At the DFT-LDA level, In3AlP2Sb2 (Amm2) (+1% uniaxial strain along [100]) shows a calculated energy gap of 0.00 eV. According to r²SCAN, Nb$_{3}$TaMo$_{4}$ (P4/mmm, no. 123) has a lattice parameter a of 3.215 Å, a cell parameter along the c axis of 12.91 Å, a theoretical density of 10.50 g/cm3 and a mean nearest-neighbour (NN) spacing of 2.787 Å. According to SevenNet-0 (machine-learned potential), AgSn$_{2}$Se$_{3}$ (Immm, no. 71) (-2% (001) biaxial strain) has a volume per atom of 24.6 Å^3/atom. At the r²SCAN level, a nanosheet of BiOBr (constrained to the BiOCl lattice) shows a valence band maximum below the vacuum level of 7.52 eV. At the MACE-MPA-0 (machine-learned potential) level, BaNb$_{2}$O$_{6}$ (Pmma, no. 51) shows a heat of formation of -2.90 eV atom⁻¹. According to GGA-PBEsol, stannite Cu$_{2}$ZnSiS$_{4}$ has a lowest photon energy hν with α ≥ 10 μm⁻¹ of 2.553 eV, an optical reflectivity at a wavelength of 589 nm of 27.86 %, an index of refraction at 589 nm of 3.224, an absorption index k at 589 nm of 0.185, an index of refraction at 193 nm of 2.513 and an absorption index k at 193 nm of 1.800. According to PET-OMAD-S (machine-learned potential), Cu$_{2}$HgPbS$_{3}$Se (Cc, no. 9) has a Hill shear modulus of 15.97 GPa, a Young's modulus E in the Hill approximation of 44.04 GPa, a frequency of the highest optical mode at Γ in the computed cell of 292.8 cm-1, a configurational energy (Cm ordering taken as zero) of 3.118 meV/atom, a Hill-averaged Poisson ratio of 0.379 and a polycrystalline longitudinal sound velocity of 3.525 km/s. At the GGA-PBEsol level, Y6WS12 (R-3) (-2.4% biaxial strain in the (0001) plane) shows an electron band mass of 0.61 mₑ.